First-principles data

At the r2SCAN meta-GGA level, SrBi2Al2O7 [No. 155] (at T = 300 K) shows a frequency below which phonons contribute 90% of κL of 218 cm-1.
According to r2SCAN meta-GGA, Ba2CaSi4B2O14 [No. 121] (at T = 300 K) has a frequency below which phonons contribute 90% of κL of 364 cm-1.
According to r2SCAN meta-GGA, RbBO2 [No. 167] (at T = 300 K) has a frequency below which phonons contribute 50% of κL of 42 cm-1 and a frequency below which phonons contribute 90% of κL of 110 cm-1.
At the r2SCAN meta-GGA level, CuP2O6 [C2/c] (at 300 K) shows a frequency below which phonons contribute 90% of κL of 277 cm-1.
According to r2SCAN+rVV10, C4H4CdN10 [No. 60] (at T = 300 K) has a frequency below which phonons contribute 90% of κL of 137 cm-1.
According to r2SCAN+U, CrNb3(PO4)6 [No. 146] (at T = 300 K) has a frequency below which phonons contribute 50% of κL of 80 cm-1 and a frequency below which phonons contribute 90% of κL of 255 cm-1.
At the r2SCAN+U level, Y3Al3Cr2O12 [Ia-3d] (at 600 K) shows a frequency below which phonons contribute 50% of κL of 61 cm-1 and a frequency below which phonons contribute 90% of κL of 185 cm-1.
At the r2SCAN+U level, KNiGa2(PO4)3·2H2O [C2/c] (at 300 K) shows a frequency below which phonons contribute 50% of κL of 60 cm-1.
At the r2SCAN meta-GGA level, LaTa7O19 [No. 188] (at T = 300 K) shows a frequency below which phonons contribute 90% of κL of 232 cm-1.
At the r2SCAN meta-GGA level, ABW-type RbAlSiO4 (at T = 300 K) shows a frequency below which phonons contribute 50% of κL of 155 cm-1.
At the r2SCAN+U level, CuCrF6 [No. 148] (at T = 600 K) shows a frequency below which phonons contribute 50% of κL of 92 cm-1 and a frequency below which phonons contribute 90% of κL of 222 cm-1.
According to r2SCAN+U, Nd2Co(SO4)2(TeO3)2 [No. 2] (at T = 300 K) has a frequency below which phonons contribute 90% of κL of 154 cm-1.